Simulation summary

Task: estimate the harmonic transition-state theory on RPBE//rev-vdW-DF2 result for the reaction CH3OH* → CH3O* + H* on Ir(111) precovered with 2.9 CH2CHCH2 per nm² (1.03 nm² cell) (remark: any barrier to entering the layer is left out).
Answer: log10 of the reactive uptake coefficient at 300 °C, excluding site blocking by the layer -12.3

Q: What does harmonic transition-state theory on optB88-vdW//rev-vdW-DF2 give for the reaction N2H4* → 2 NH2* on Ru(10-15) precovered with 1.2 dmbd per nm² (1.69 nm² cell, dmbd: 2,3-dimethylbutadiene) (remark: the same calculation in rev-vdW-DF2 missed its lab check on clean surfaces' barriers; any barrier to entering the layer is left out)?
A: The log10 of the reactive uptake coefficient at 300 °C, excluding site blocking by the layer is 0.0.

Q: What does harmonic transition-state theory on rev-vdW-DF2 give for H loss from SiH$_3$CH$_3$* to form SiH$_2$CH$_3$* and H* on the Si-terminated (112) facet of tetragonal-phase MoSi$_2$ already carrying 16.9 Si adatoms per nm² (surface cell area 1.24 nm²) (remark: this method missed its lab check on clean surfaces' barriers; the layer has a lower arrangement that the search missed; the surface itself rearranges; counts from the reactant's rearranged layer)?
A: The log10 of the reaction probability per incident gas molecule at 300 °C is -2.7.

Task: estimate the harmonic transition-state theory on RPBE//rev-vdW-DF2 result for the loss of one H atom from adsorbed N$_2$H$_4$ to the Rh(211) surface, leaving NH$_2$NH* and H*, at a chlorine precoverage of 5.6 atoms per nm² (surface cell area 1.07 nm²) (remark: the layer rearranges into a higher form than its reference, and a lower one may exist; any barrier to entering the layer is left out).
Answer: log10 of the reactive uptake coefficient at 300 °C, excluding site blocking by the layer -7.0

Task: estimate the harmonic transition-state theory on RPBE//rev-vdW-DF2 result for the reaction Mo(CH2CHCH2)Cp(CO)2* → Mo(CH2CHCH2)(CO)2* + (Cp)* on Mo(321) precovered with 10.8 O per nm² (1.67 nm² cell) (remark: the barrier may be far too high, as the path may not begin at the reactant's lowest pose; the layer rearranges into a higher form than its reference, and a lower one may exist; the path may rise further; any barrier to entering the layer is left out; only an estimate, as no saddle converged; may be too fast, as any rise to the separated fragments isn't counted).
Answer: log10 of the reactive uptake coefficient at 300 °C, excluding site blocking by the layer -39.4

Q: What does harmonic transition-state theory on RPBE//rev-vdW-DF2 give for the reaction RuCp2* → Ru(Cp)* + (Cp)* on Al-terminated RuAl(100) precovered with 22.3 Ru per nm² (surface cell area 1.61 nm²) (remark: the program warned about an electronic state; the search may have missed a lower arrangement of the layer; may be too fast, as any rise to the separated fragments isn't counted)?
A: The log10 of the reaction probability per incident gas molecule at 300 °C is 0.0.

Task: estimate the harmonic transition-state theory on rev-vdW-DF2 result for the reaction Si$_3$H$_8$* → SiH$_3$SiH$_2$* + SiH$_3$* on Si-terminated NbSi$_2$(10$\bar{1}$2) precovered with 7.8 CH$_3$O per nm² (surface cell area 1.53 nm²) (remark: this method missed its lab check on clean surfaces' barriers; the surface itself rearranges; only an estimate, as no saddle converged).
Answer: log10 of the reactive uptake coefficient at 300 °C, excluding site blocking by the layer -22.4